First-principles data

Within WC, Hg2Cd2Mg2Te3S3 (C2) (remark: doubtful: it includes the strain energy of another functional's geometry) is found to have a mixing enthalpy with respect to Imm2 MgCdHgS3 and Imm2 MgCdHgTe3 of 19.10 meV atom⁻¹.